DFT results

Task: estimate the PBEsol ΔSCF on r2SCAN+rVV10 geometries result for a C atom (in C10H24MoN3; bonded to 3 H and N; one of 2 alike) of the adsorbed product of the step O-H* + Mo(NtBu)2(NMe2)2 → O-Mo(NtBu)2(NMe2)* + HNMe2 on (101) surface of α-cristobalite SiO₂ with a single-silanol density of 4.9 nm⁻² (areal coverage of 0.61 per square nanometer) (remark: not checked against measurements; the product may have lower forms).
Answer: core-level C 1s binding-energy shift (relative to C bonded to 3 H and N in gaseous Mo(NtBu)2(NMe2)2) 0.44 eV